| crystal | functional | remark | segregation energy from the same defect in bulk Al3Sc (negative if bound) [eV] |
|---|---|---|---|
| diffusion of the Sc vacancy along the Σ5 (210)[001] symmetric tilt grain boundary in L12 Al3Sc | DFT (PBEsol) | not checked against measurements | -0.28 |